formula  theory  result
cubic ThO2(111) on rhombohedral Al4C3(0001)  r2SCAN+rVV10  work of separation 0.66 J/m²; shortest distance across 1.93 Å; interface dipole -0.46 eV
orthorhombic RuB2(001) on tetragonal TeO2(101)  r2SCAN+rVV10  shortest distance across 2.03 Å; interface dipole -1.16 eV
tetragonal ZnCN2(110) on orthorhombic YCuS2(100)  r2SCAN+rVV10  work of separation 0.90 J/m²; shortest distance across 2.31 Å; interface dipole 0.19 eV
orthorhombic NiGe(101) on trigonal SiTe2(10-10)  r2SCAN+rVV10  work of separation 1.40 J/m²; shortest distance across 2.27 Å; contact potential 0.06 eV